Computed values

1. Zn₃Be₂SSe₄ (Cm): r2SCAN electron effective mass 0.19 m_e
2. NaPbIrH6 (F-43m): LDA (remark: doubtful: it includes the strain energy of another functional's geometry) formation energy -0.27 eV/atom
3. TiPt5, (100) film, about 10 Å thick, with Co for the outermost Pt: vdW-DF-cx (remark: doubtful) density of states within about 0.2 eV of the Fermi level 1.197 states/eV per atom, spin polarisation near the Fermi level -60.52 %, largest spin moment on one atom 1.675 μB
4. ZnIn2SnO6 (R3), neutral In interstitial, 40-atom cell: mBEEF theoretical widest gap near the Fermi level 0.927 eV, theoretical gap between filled and empty levels 0.000 eV
5. CoSn4 (Ccce), (010) surface, 17.2 Å film: vdW-DF3-opt1 (remark: doubtful) density of states within about 0.2 eV of the Fermi level 0.392 states/eV per atom
6. Ga₃RuCa₂ (P6₃/mmc), (101̄0) surface, 4.7 Å thick film: MS-B86bl theoretical band gap 0.00 eV
7. AlZn₂Pt (P6₃/mmc), neutral Pt antisite on the Zn site (Pt_{Zn}), 32-atom host supercell: PBEsol density of states within about 0.4 eV of the Fermi level 0.252 states/eV per atom
8. Sc₂GeTe₄ (I4̄m2): PBEsol bulk modulus 52 GPa
9. HfZrRuCo (F-43m), (110) surface, 9.0 Å film: r2SCAN mean distance to the nearest neighbour 2.690 Å, distance between the film's outermost nuclei 6.978 Å, shortest distance between two atoms 2.614 Å
10. Ni₃Fr₂S₄ (Fmmm), (1 1 0) surface, 10.1 Å thick film: r2SCAN+rVV10 largest spin moment on one atom 0.728 μB
11. L12 Pd₃Cr, substitutional Co impurity at the Cr site (Co_{Cr}), 1/8 substitution: PET-OMat-S (machine-learned potential) substitution energy 0.69 eV
12. MnY₆As₂ (P6̄2m): HSE06 theoretical band gap 0.00 eV
13. SrMgIrGe2 (I-4m2), Sb substituting for Ge, 1 in 10: HSE06 substitution energy -0.33 eV
14. CrInO₂ (R3̄m), (112̄0) surface, 6.0 Å thick film: HSE06 electron affinity 3.72 eV
15. In₃PdCa₃Ge₂ (P6̄2m), (101̄0) surface, 18.9 Å thick film: PBEsol (remark: doubtful) density of states within about 0.2 eV of the Fermi level 0.443 states/eV per atom
16. CuC₄N₂H₄Cl₂, substitutional Hg impurity at the Cu site (Hg_{Cu}) in a sheet, 1/4 substitution: HSE06 ionization potential 6.75 eV
17. CoMgGe (P4/nmm): HSE06 density of states within about 0.2 eV of the Fermi level 0.299 states/eV per atom
18. Ni₁₄Pt₂CoMnPd₆ (Fmm2): PBEsol density 11.27 g/cm³, mean distance to the nearest neighbour 2.538 Å, lattice constant a 7.325 Å, lattice constant b 7.350 Å, lattice constant c 21.51 Å, mean distance from Co to its 12 nearest neighbours 2.584 Å
19. In₄N₃P (Pm), substitutional S impurity at the P site (S_{P}), 1/4 substitution: HSE06 theoretical gap between filled and empty levels 0.000 eV
20. MnCrY₂O₆ (P2₁/c): HSE06 (remark: not the ground state) volume 11.0 Å³/atom
21. In2AlAs3 (P63mc), neutral In interstitial, 36-atom cell, from the pure elements: HSE06 (remark: doubtful: it includes the strain energy of another functional's geometry) formation energy 3.16 eV
22. SnZrHf (P31m), substitutional Ti impurity at the Hf site (Ti_{Hf}), 1/9 substitution: r2SCAN density of states within about 0.4 eV of the Fermi level 0.560 states/eV per atom
23. Ru₂K₄OCl₁₀ (I4/mmm), substitutional Te impurity at the Cl site (Te_{Cl}) (1-fold site), 1/20 substitution: GW (G0W0@r2SCAN) theoretical widest gap near the Fermi level 1.605 eV, theoretical gap between filled and empty levels 1.605 eV
24. GaNi₄Zr (F4̄3m), substitutional Cd impurity at the Ga site (Cd_{Ga}), 1/4 substitution: r2SCAN+SOC substitution energy 0.43 eV
25. Al₃Sc₅ (P4/mmm), (1 1 0) surface, 11.0 Å thick film: PBEsol work function 3.45 eV
26. Fr2SnI4 (I4/mmm), (100) surface, 12.3 Å film: r2SCAN surface energy 0.06 J/m2
27. Zn₂NiSc₃ (C2/m), substitutional Pt impurity at the Ni site (Pt_{Ni}), 1/4 substitution: HISS density of states within about 0.4 eV of the Fermi level 0.454 states/eV per atom
28. As₂Te₃, substitutional Cl impurity at the Te site (Cl_{Te}) (3-fold site) in a sheet, x_Cl = 4.76%: r2SCAN height between the outermost atoms 7.103 Å, mean distance from the doped site to its 3 nearest neighbours 2.954 Å, change in area per atom 1.636 %
29. MgV2ZrO6 (R3), Ti substituting for V (site 1 of 2), 1 in 8: HSE06 theoretical gap between filled and empty levels 1.490 eV, net spin moment of the cell 15 μB, largest spin moment on one atom 2.255 μB
30. Sn₃Pd₂RhY₃ (P31m), substitutional Cd impurity at the Sn site (Cd_{Sn}), 1/9 substitution: r2SCAN lattice constant a 7.636 Å, lattice constant c 3.815 Å, mean distance from the doped site to its 12 nearest neighbours 3.164 Å, change in volume per atom 0.028 %
31. Rh₃Fe₂Cr (Cmmm), (0 1 0) surface, 5.6 Å thick film: PBEsol (remark: doubtful) mean distance to the nearest neighbour 2.549 Å, distance between the film's outermost nuclei 3.735 Å, shortest distance between two atoms 2.511 Å
32. AuPd₂La (Pmma), (0 0 1) surface, 20.5 Å thick film: HISS (remark: doubtful: it includes the strain energy of another functional's geometry) surface energy 1.02 J/m2